Simulation summary

r2SCAN meta-GGA gives the (110) surface of chalcopyrite CuInS2 (I-42d) (5.8 Å film) an avg. NN distance rNN of 2.286 Å, a film thickness (nucleus to nucleus) of 4.254 Å and a shortest interatomic distance d_min of 2.207 Å. DFT (PBEsol) predicts that CuAu-ordered copper gallium diselenide has a unit cell dimension a of 3.922 Å and a c of 5.586 Å. DFT (PBEsol) gives Pb on the Bi site (site 2 of 2) in NiBi₂TiS₆ (#146) (site fraction 1/8) (remark: not the ground state) a M_tot per cell of 7 Bohr magnetons and a maximum local spin moment of 1.032 Bohr magnetons. DFT (PBE) predicts that a neutral missing Se atom in TlBiSe₂ (thallium bismuth selenide) (#166) (28-atom simulation cell, with respect to the elemental phases) (remark: doubtful: it includes the strain energy of another functional's geometry) has an energy of formation of 1.43 eV. DFT (PBEsol) gives AuGaO2 (P63/mmc) an electronic DOS in a window of about ±0.4 eV centered on the Fermi energy of 0.069 states/eV per atom. PW91 gives Se on the Sb site (3-fold site) in InB₃P₂Sb₂ (#6) (25% Se doping) an electronic DOS in a window of about ±0.4 eV centered on the Fermi energy of 0.239 states/eV per atom. HSE06 hybrid DFT gives a sheet of TaVO5 (P21/m) (1 layer) an EA of 6.29 eV. DFT-LDA gives a sheet of 2H-PbI2 (P-3m1) (2 layers) an orientationally averaged effective hole mass (harmonic average) of 1.602 m₀. DFT (PBE) gives WPt3 (I4/mmm) a unit cell dimension a of 3.919 Å, a c of 8.078 Å, a crystallographic density Dx of 20.59 g/cc, an avg. NN distance rNN of 2.771 Å and a shortest interatomic distance d_min of 2.771 Å. r2SCAN+D3(BJ) gives neutral H at an interstitial site in ordered Sn₀.₀₆₂₅Si₀.₄₃₇₅Ge₀.₅ (#119) (32 atoms per supercell) (remark: doubtful) a M_tot per cell of 0.322 Bohr magnetons and a maximum local spin moment of 0.038 Bohr magnetons. DFT-LDA gives a sheet of Sb2Te3 (R-3m) (1 layer) a calculated bandgap of 0.74 eV. Experimentally, bulk Sb2Te3 (rhombohedral, R-3m) has a band gap of 0.3 eV. PET-OMat-S (machine-learned potential) gives Ni₆CuIn₅ (#25) a mean atomic volume of 16.8 A^3/atom.